Simulation summary

Calculations on K<sub>2</sub>CdSe<sub>2</sub>O<sub>6</sub> (R-3m) (+1% equibiaxial strain in (0001), other strain components zero) with GGA-PBE yield a mean distance to the nearest neighbour of 2.001 Å, a shortest distance from O to its first shell of neighbours of 1.732 Å and a longest distance from O to its first shell of neighbours of 1.732 Å.